Q: What does r²SCAN on r²SCAN+rVV10 geometries give for a surface Ru atom (bonded to O and 9 Ru, and to C of the adsorbate; 1.1 Å below the adsorbate-free surface's top heavy atom; one of 2 alike) beside intact adsorbed CH3 on 0.25 ML O(hcp)/Ru(0001)-(2×2) (adsorbed at an areal density of 0.99/nm²)?
A: The Q$_{Bader}$ of Ru (ground state) is 0.30 e and the Bader charge on Ru in the core-hole state, including the charge of the hole is -0.01 e.

Q: What does r²SCAN on r²SCAN+rVV10 geometries give for a surface Ru atom (bonded to H, 6 Al and 4 Ru, and to C of the adsorbate; 0.1 Å above the adsorbate-free surface's top heavy atom) beside intact adsorbed HCHO on clean RuAl(110) surface (adsorbed at an areal density of 1.00/nm²)?
A: The Q$_{Bader}$ of Ru (ground state) is -1.50 e and the Bader charge on Ru in the core-hole state, including the charge of the hole is -1.41 e.